With DFT-r2SCAN, we obtain for ordered Hf0.5Ti1.5As (I4mm, #107) an interband contribution to ε2 at 0.5 eV of 49, an interband contribution to ε2 at 0.75 eV of 33, an interband contribution to ε2 at 1 eV of 32, an interband contribution to ε2 at 1.25 eV of 35, an interband contribution to ε2 at 1.5 eV of 27 and an interband contribution to ε2 at 2 eV of 18.
With DFT-r2SCAN, we obtain for Ga5Au2Mg5 (C2/m, #12) an interband contribution to ε2 at 3 eV of 13 and an interband contribution to ε2 at 5 eV of 3.0.
With DFT-r2SCAN, we obtain for Al9Pd2Ca3 (Immm, #71) an interband contribution to ε2 at 0.5 eV of 33, an interband contribution to ε2 at 0.75 eV of 41, an interband contribution to ε2 at 1 eV of 39, an interband contribution to ε2 at 1.25 eV of 39, an interband contribution to ε2 at 1.5 eV of 30 and an interband contribution to ε2 at 2 eV of 21.
Calculations on Mg2Pd9Sb (P4/mmm) with DFT-r2SCAN yield an interband contribution to ε2 at 3 eV of 11 and an interband contribution to ε2 at 5 eV of 5.6.
With DFT-r2SCAN, we obtain for NbMo2Cr (F-43m) an interband contribution to ε2 at 0.5 eV of 90, an interband contribution to ε2 at 0.75 eV of 46, an interband contribution to ε2 at 1 eV of 31, an interband contribution to ε2 at 1.25 eV of 41, an interband contribution to ε2 at 1.5 eV of 54 and an interband contribution to ε2 at 2 eV of 32.
Calculations on PdAu3 (I4/mmm) with DFT-r2SCAN yield an interband contribution to ε2 at 0.5 eV of 11, an interband contribution to ε2 at 0.75 eV of 15, an interband contribution to ε2 at 1 eV of 13, an interband contribution to ε2 at 1.25 eV of 16, an interband contribution to ε2 at 1.5 eV of 15 and an interband contribution to ε2 at 2 eV of 13.
Calculations on InV2Cl6 (P-31m) with r2SCAN+U+rVV10 yield an interband contribution to ε2 at 3 eV of 0.22 and an interband contribution to ε2 at 5 eV of 1.1.
Calculations on Cu4Mg7Ca3 (C2/m, #12) with DFT-r2SCAN yield an interband contribution to ε2 at 3 eV of 4.3 and an interband contribution to ε2 at 5 eV of 2.5.